{"formula": "AlIrRuV", "sg": "F-43m", "xc": "DFT-r2SCAN", "plasma energy [eV]": 2.33, "root-mean-square Fermi velocity [×10⁵ m/s]": 2.11, "product of electrical resistivity ρ and carrier mean free path λ [×10⁻¹⁶ Ω m²]": 19.6, "spin polarization of the current [%]": 100}
{"formula": "GaY2La", "sg": "P4/mmm", "xc": "DFT-r2SCAN", "plasma energy [eV]": 3.40, "root-mean-square Fermi velocity [×10⁵ m/s]": 4.88, "product of electrical resistivity ρ and carrier mean free path λ [×10⁻¹⁶ Ω m²]": 22.8, "lowest free-carrier plasma energy [eV]": 1.28, "largest principal plasma frequency [eV]": 4.07, "electrical resistivity times electron mean free path (ρ·λ) for transport along the best axis [×10⁻¹⁶ Ω m²]": 16.2}